Compound  Symmetry  System  Functional  Remark  Result  measured
K2InBiBr6  R3, rhombohedral  -  PET-OMat-S (machine-learned potential)  -  compression modulus 13 GPa  -
SrMgCuGa  R3m  -  r²SCAN  -  ρλ along the c-axis 28.13 10⁻¹⁶ Ω m²  -
NbTa5C6  P-3m1, trigonal  -  HSE  doubtful: it includes the strain energy of another functional's geometry  E_f -0.7 eV atom⁻¹  -
delta-Pd2Al3  -  at 3 GPa  LDA  -  min. optical phonon freq. at Γ (imag. as negative) 156.2 1/cm  -
AlGa3GeO8  Cm, monoclinic  -  LDA  doubtful: it includes the strain energy of another functional's geometry  mixing enthalpy with respect to C2/m Ga4GeO8 and C2/m Al4GeO8 4.202 meV/atom  -
K6F4BrCl  C2/m  -  SevenNet-l3i5 (machine-learned potential)  -  E_f -2.5 eV atom⁻¹  -
IrPt5  P4/mmm, tetragonal  -  HSE  -  average volume per atom 15 Å3/atom  -
Bi3SbSe2Te4  R3m  +1.5% uniaxial strain along [1-100]  rVV10  -  calculated minimum direct band gap 0.227 eV  -
Cs2ThPbSeS3  Pm  -  SG4  doubtful: it includes the strain energy of another functional's geometry  E_f -1.3 eV atom⁻¹  -
MgCdSnS3  P3m1, trigonal  -  PET-OMat-S (machine-learned potential)  without LO-TO splitting  highest phonon wavenumber at q = 0 (without LO–TO splitting) 278 1/cm  -
NbVC  Cmmm  -  HSE  doubtful: it includes the strain energy of another functional's geometry  E_f -0.6 eV atom⁻¹  -
Al4P3As  R-3m  -  LDA  doubtful: it includes the strain energy of another functional's geometry  E_f -0.3 eV atom⁻¹  -
β-diniobium carbide  -  -  r²SCAN  -  E_f -0.6 eV atom⁻¹  Nb2C (phase not stated): formation enthalpy -186.3 kJ/mol (298 K)
TiInSeS  R3m, rhombohedral  -  BEEF-vdW  -  electronic DOS in a window of about ±0.2 eV centered on the Fermi energy 0.645 states/eV per atom; mean Fermi velocity ⟨v_F⟩ 3.569 10⁵ m/s  -
Ta3Ni  P4/mmm  -  HSE  -  min. optical phonon freq. at Γ (imag. as negative) 104.6 1/cm  -
TiPt4Al  Cmmm, orthorhombic  +1% biaxial strain in the (001) plane  HSE  -  electronic DOS in a window of about ±0.2 eV centered on the Fermi energy 0.341 states/eV per atom; E_strained − E_unstrained 1.937 meV/atom; mean biaxial stress (tension positive) 2.093 GPa  -